Calculated properties

DFT-LDA gives TaNbN (space group P21/m) a density of states within about 0.2 eV of the Fermi level of 0.418 states/eV per atom.
r²SCAN+SOC gives the Ru5Ir (10-10) surface (space group P-62m) (film thickness 12.1 Å) a density of states within about 0.2 eV of the Fermi level of 1.268 states/eV per atom.
HISS predicts that ScHfP2 (space group I41/amd) has a density of states within about 0.2 eV of the Fermi level of 0.272 states/eV per atom.
r²SCAN+rVV10 predicts that the Sc3SiSe (100) surface (space group P21/m) (film thickness 14.9 Å) has a density of states within about 0.2 eV of the Fermi level of 0.869 states/eV per atom.
hybrid DFT (HSE06) predicts that the YScGe2 (010) surface (space group Pmc21) (film thickness 5.6 Å) has a density of states within about 0.2 eV of the Fermi level of 0.755 states/eV per atom.
DFT (r2SCAN) gives the TiTa2C2 (110) surface (space group C2/c) (film thickness 8.8 Å) a density of states within about 0.2 eV of the Fermi level of 0.446 states/eV per atom.
vdW-DF-cx gives the (11-20) surface of WCoNi2Si5 (space group P3m1) (7.5 Å film) a density of states within about 0.2 eV of the Fermi level of 0.481 states/eV per atom.
r²SCAN+SOC predicts that the La2IrRhB2N2 (001) surface (space group P-4m2) (film thickness 15.0 Å) has a density of states within about 0.2 eV of the Fermi level of 0.215 states/eV per atom.